Calculated properties

DFT (PBEsol) gives B2FeNi3 [Fmm2, #42] (+2% uniaxial strain along [010]) (remark: not the ground state) a volume per atom of 9 Å³/atom.
PET-OMat-S (machine-learned potential) predicts that As4Fe3Mg3 [P-43m, #215] (remark: not the ground state) has a volume per atom of 19 Å³/atom.
DFT (PBEsol) predicts that Mn3O7Zn [R-3, #148] (+2% biaxial strain in the (0001) plane) has a volume per atom of 11 Å³/atom.
PET-OMat-S (machine-learned potential) predicts that MoO2Se [P4/mmm] (at 15 GPa) has a volume per atom of 17 Å³/atom.
PET-MAD-S 1.6 (machine-learned potential) gives Ba2ZrNbO6 [P4/mmm] (-1.5% uniaxial strain along [001]) a volume per atom of 14 Å³/atom.
DFT (PBEsol) gives GeSiTi2 [P21/m, #11] a volume per atom of 15 Å³/atom.
AM05 predicts that BiGeSbTe4 [I-4m2, #119] has a volume per atom of 32 Å³/atom.
DFT (PBEsol) predicts that BiLaO6Ru2 [R32, #155] has a volume per atom of 12 Å³/atom.